{"formula": "Ba2BiI", "sg": "R-3m", "xc": "PET-OMAD-S (machine-learned potential)", "V/N [Å3/atom]": 45}
{"formula": "Hf3S2Se3Te", "sg": "P3m1", "case": "biaxially strained by -0.8% in the (0001) plane", "xc": "r2SCAN+D3(BJ)", "min. optical phonon freq. at Γ (imag. as negative) [1/cm]": 17.48}